At the r²SCAN+D4 level, Mg2Cd2Zn2Te5S in C2, No. 5 shows a mean electron mass of 0.15 electron masses.
At the PBEsol level, ordered CsSr0.5Ca0.5Cl3 in Fm-3m, No. 225 shows a mean electron mass of 0.39 electron masses.
According to HSE06, Ga3In2As4Sb in Cm has a mean electron mass of 0.04 electron masses.
At the HSE06 level, OsIn3 in P42/mnm, No. 136 shows a mean electron mass of 0.51 electron masses.
According to mTASK, Al3PAs2 in I-4m2, No. 119 (remark: doubtful) has a mean electron mass of 0.32 electron masses.
According to BEEF-vdW, ordered Cd0.5Hg0.5Sb2S4 in C2/m, No. 12 has a mean electron mass of 0.34 electron masses.
At the OFR2 level, CaGa2As2O7 in R32 shows a mean electron mass of 1.55 electron masses.
At the r²SCAN+D4 level, CdAsS2Br in C2/m, No. 12 shows a mean electron mass of 0.39 electron masses.
At the r2SCAN level, OsRuP4 in P2/m, No. 10 shows a mean electron mass of 0.77 electron masses.
According to TASK, InBiS3 in C2/m, No. 12 has a mean electron mass of 0.68 electron masses.
At the HSE06 level, GaZrCN in R3m (remark: doubtful) shows a mean electron mass of 0.47 electron masses.
At the LDA level, CsKPbF6 in P3m1, No. 156 shows a mean electron mass of 0.80 electron masses.
According to r2SCAN, Pb2ScNbO6 in R-3, No. 148 has a mean electron mass of 0.80 electron masses.
At the r2SCAN level, CsTlO2 in R3m, No. 160 shows a mean electron mass of 0.33 electron masses.
According to r2SCAN, ordered Ga0.6Al0.4As0.8Sb0.2 in Cm, No. 8 has a mean electron mass of 0.08 electron masses.
According to PBEsol, Li2BaSe2 in P-3m1, No. 164 has a mean electron mass of 0.61 electron masses.